Computed values

hexagonal Ge2 Pt1 Ti6 (P-62m), neutral point defect v_{Ge}, 27-atom cell, from the pure elements by PET-OMat-S (machine-learned potential) → defect formation energy 3.50 eV
rhombohedral Br6 K1 Na1 Pb2 (R3), point defect Al_{Pb} (site 1 of 2), 1 in 6 by LDA (remark: doubtful: the moment doesn't fit the electron count, so bands are partly filled on this k-mesh) → M_tot per cell 0.778 Bohr magnetons, maximum local spin moment 0.413 Bohr magnetons